Simulation summary

GaAl3PAs3 (P3m1), Ge-for-P substitution (GeP), 1 out of 4
functional: HSE06
substitution energy: 2.56 eV

Ag10In3SnSb2 (Pm), neutral Sb-site vacancy (VSb) (next to 5 Ag, 2 In and 2 Sn), relative to the pure elements, supercell of 32 atoms
functional: HSE06
remark: doubtful: it includes the strain energy of another functional's geometry
defect formation energy: 0.73 eV

HfAuIn (I4/mmm)
functional: r2SCAN
volume: 21.8 Å³/atom

TaNb3AsP3 (Cm), neutral As antisite on the P site (AsP) (site 6 of 6), 32-atom supercell
functional: r²SCAN+SOC
density of states within about 0.4 eV of the Fermi level: 0.208 states/eV per atom

SnPt2Se6, Pb-for-Sn substitution (PbSn) in a sheet, 1 out of 4
functional: r²SCAN-L
remark: doubtful: it includes the strain energy of another functional's geometry
substitution energy: 0.85 eV

Sr2InRh3Sn4 (P-4m2), neutral In-on-Sn antisite (site 2 of 3), 30-atom cell
functional: r2SCAN
mean outward shift of the defect site's first shell of neighbours: 0.031 Å
largest shift of a host atom: 0.032 Å

iron(II) fluoride (FeF2) (C2/m), (110) slab, film 9.2 angstroms in thickness
functional: PBEsol
remark: not the ground state; doubtful: the gap is so narrow that the bands may be crossed or inverted
calculated band gap: 0.02 eV

IrCo2NiAl4 (R-3m)
functional: LDA
density of states within about 0.4 eV of the Fermi level: 0.528 states/eV per atom
spin polarisation near the Fermi level: 0.96 %
largest spin moment on one atom: 0.283 μB